Computed values

AuAgZnIn (F-43m, cubic) was studied in r2SCAN+SOC, where its density of states within about 0.2 eV of the Fermi level equals 0.192 states/eV per atom and its mean Fermi velocity equals 14.71 10⁵ m/s.
NiAuPb2 (P-3m1, trigonal) (-3.6% (10-10) biaxial strain) was studied in N12-SX, where its density of states within about 0.2 eV of the Fermi level equals 0.374 states/eV per atom and its mean Fermi velocity equals 10.29 10⁵ m/s.
Ca4Pt (Pm-3m) (on the lattice of Ca4Ni) was studied in DFT (PBEsol), where its density of states within about 0.2 eV of the Fermi level equals 0.649 states/eV per atom.
ZnIr2Sn2 (P-3m1, trigonal) was studied in DFT (r2SCAN), where its density of states within about 0.2 eV of the Fermi level equals 0.353 states/eV per atom.